Calculated properties

| compound | space group | case | method | {019} Wulff area fraction [%] |
|---|---|---|---|---|
| Bi8CaK3Ni6Sc6Se3Y3 | P3m1 | face: (0 1 9) | r2SCAN+rVV10 | 3 |